At the DFT-r2SCAN level, Ba₄Pt₂AuZn (space group P6̄m2) ((112̄0) plane strained biaxially by +0.8%) shows an average volume per atom of 39.9 Å³ per atom.